First-principles data

With r2SCAN+rVV10//rev-vdW-DF2, we obtain for an ethylcyclopentadienyl (EtCp) adlayer on Rh(211) (1.07 nm² cell) (remark: not checked against measurements; a forced packing, past saturation; the slab's lower magnetic state isn't used) a mean formation energy per adsorbate (4.7 per nm², against CH4(g) and H2(g)) of 7.01 eV. Calculations on a Si atom (in SiH; bonded to H, and to 3 Ru of the surface; one of 2 alike) of reacted Si2H6 (split into H2Si2 (on Ru) and 4 × H (on Ru)) on adsorbate-free Ru(0001) (coverage 0.99 per nm²) with r2SCAN ΔSCF on r2SCAN+rVV10 geometries (remark: its lab check passed, but had no case like this; other products may be lower) yield a core-level Si 2p3/2 binding energy (from the Fermi level, calibrated to one measured line) of 99.37 eV.